Calculated properties

r2SCAN meta-GGA run on CeGa6Ni (space group P4/mmm, No. 123), neutral Ni on the Ga site (next to 5 Ga), relative to the pure elements, supercell of 32 atoms (remark: doubtful: it includes the strain energy of another functional's geometry) finished: formation energy E_f = -0.89 eV
HSE06 hybrid DFT run on Zr3In (space group P63/mmc) finished: D(E) averaged from about 0.2 eV below to about 0.2 eV above E_F = 0.641 states/eV per atom
DFT (PBEsol) run on ordered Cd0.625Zn0.375S0.375Se0.625 (space group P3m1, No. 156) finished: bulk modulus = 57 GPa
vdW-DF2 run on Ca2Pt9Sr (space group R-3m, No. 166), Na substituting for Sr, 1 out of 4 finished: D(E) averaged from about 0.4 eV below to about 0.4 eV above E_F = 0.571 states/eV per atom
r2SCAN meta-GGA run on As2GaIn2P (space group P3m1, No. 156), neutral Ga on the In site (site 1 of 4), supercell of 48 atoms finished: average outward breathing displacement of the defect's nearest neighbours = -0.132 Å, maximum atomic displacement in the host lattice = 0.169 Å
r2SCAN meta-GGA run on Sr2Al3Sn (space group R-3m), Tl substituting for Al, 1 in 12 finished: cell length a = 5.825 Å, cell length c = 15.39 Å, average nearest-neighbor distance at the 6-coordinate dopant site = 3.080 Å, volume change per atom = 1.878 %
r2SCAN meta-GGA run on O7SrV3 (space group Pmmn, No. 59), Ta substituting for vanadium (9-fold site), 1 out of 12 finished: substitution energy E_sub = 0.32 eV
optB86b-vdW run on MoW2, slab model of the (101) surface, approximately 12 Å thick, {310} in cubic notation, with vanadium replacing the outermost tungsten finished: calculated electronic band gap = 0.00 eV
r2SCAN meta-GGA run on NiYb, slab model of the (010) surface, t ≈ 10 Å, outermost Ni atoms replaced with Cu finished: vacuum work function = 3.17 eV
r2SCAN meta-GGA run on InN7Sc6SiY (space group P-1, No. 2), middle pair finished: E(pair) − E(isolated defects) = -0.694 eV
r2SCAN meta-GGA run on Cs2Li2TiO4 (space group P-1), neutral O vacancy (site 2 of 4), 36-atom cell, from the pure elements finished: formation energy E_f = 6.16 eV
r2SCAN meta-GGA run on CsPSSe2 (space group Immm, No. 71), Bi substituting for Se, 1 out of 16 finished: cell length a = 7.425 Å, b lattice parameter = 9.477 Å, cell length c = 9.794 Å, average distance from the dopant site to its nearest neighbor = 2.552 Å, volume change per atom = 1.090 %
DFT (PBEsol) run on TiS2 (space group I41/amd) finished: cell length a = 6.814 Å, cell length c = 9.569 Å
HSE06 hybrid DFT run on Ag3HfS4 (space group P-43m, No. 215) finished: D(E) averaged from about 0.4 eV below to about 0.4 eV above E_F = 0.608 states/eV per atom
r2SCAN meta-GGA run on GeSe2 (space group I-42d, No. 122), Sc substituting for Ge, 1 out of 10 finished: cell length a = 5.897 Å, cell length c = 9.754 Å, average nearest-neighbor distance at the 4-coordinate dopant site = 2.575 Å, volume change per atom = 0.428 %
GAM run on Rb3K2CuAs2 (space group R-3m) finished: enthalpy of formation = -0.13 eV atom⁻¹